| Crystal | System | Functional | Remark | Initial-state In 1s binding-energy shift (relative to its element's mean in the defect-free film) [eV] | Initial-state In 1s binding-energy shift (relative to the same atom without the defect) [eV] |
|---|---|---|---|---|---|
| non-crystalline InGaZnO4 formed by cooling at 3 kelvin per picosecond | In atom (bonded to 6 O; to 5 O without the defect; 3.75 Å from the defect) at an O vacancy (charge +2; the missing O was bonded to 1 In, 1 Ga and 1 Zn; nearest metals Ga at 2.2 Å, In at 2.3 Å, Zn at 2.3 Å, Zn at 2.7 Å and Zn at 3.2 Å) | r²SCAN | not checked against measurements; a learned potential made the glass; without the cell's charged background, about 0.2 eV higher per unit of positive charge; with the core hole its sign may differ | 0.08 | 0.10 |